DFT-r2SCAN run on monoclinic NaNiSbO4 [P2/c] finished: bulk modulus = 79 GPa
r²SCAN+rVV10 with HSE06 band edges run on MoSe2 on BiBrTe finished: electron barrier from the lower sheet into the upper = 0.676 eV
HSE06 + spin-orbit coupling run on germanium/Ge0.6875Si0.3125 heterojunction, pseudomorphic on Si0.03125Ge0.96875(001) finished: electron barrier from the first layer into the second = -0.146 eV, hole barrier from the first layer into the second = 0.204 eV, calculated first layer's gap = 0.714 eV, calculated second layer's gap = 0.773 eV
r²SCAN+rVV10 run on technetium (0001) [P63/mmc]/lithium zinc phosphide (110) [F-43m] finished: shortest distance across = 2.41 Å, interface dipole = 1.65 eV